Simulation summary

[r²SCAN+U] monoclinic CuMg₂Ta₂O₈ (C2/c, #15): abs(m_spin) on Cu (SOC) = 0.75 μB, net spin moment with SOC = 1.00 μB per formula unit
[r2SCAN meta-GGA] tetragonal HfTi₄Bi₄ (I4/m, #87): abs(m_spin) on Hf (SOC) = 0.32 μB, abs(m_spin) on Ti (SOC) = 0.88 μB, net spin moment with SOC = 4.57 μB per formula unit
[r²SCAN+U] YScNpO6 (P-31c): abs(m_spin) on Np (SOC) = 0.96 μB, net spin moment with SOC = 0.94 μB per formula unit
[r2SCAN meta-GGA] monoclinic Ba₂Cu₂PuS₅ (C2/m, #12): abs(m_spin) on Pu (SOC) = 3.97 μB
[r²SCAN+U+rVV10] triclinic TlSn₂VBr₈ (P1̄, #2): abs(m_spin) on V (SOC) = 1.85 μB, net spin moment with SOC = 2.00 μB per formula unit
[r2SCAN meta-GGA] trigonal AcFeIO₆ (P312, #149): abs(m_spin) on Fe (SOC) = 3.80 μB
[r²SCAN+U] rhombohedral K₂AgPu₃O₁₂ (R3̄m, #166): abs(m_spin) on Pu (SOC) = 0.99 μB, net spin moment with SOC = 0.97 μB per formula unit
[r2SCAN meta-GGA] hexagonal Hf₆FeSn₂ (P6̄2m, #189): abs(m_spin) on Fe (SOC) = 1.43 μB, net spin moment with SOC = 1.15 μB per formula unit